DFT results

When a Mn_Al center in wurtzite AlN (P63mc) (charge +2, spin 1, about C3v symmetry, nucleus: Al with 4 N at 1.87 to 1.97 Å, 3.12 Å from the atom with the most spin, mean of 3 alike) is calculated with r2SCAN on HSE06 geometries, the quadrupole coupling constant CQ(²⁷Al) is 7.95 MHz and the integrated spin magnetization in the atom's Voronoi volume is 0.007 electrons.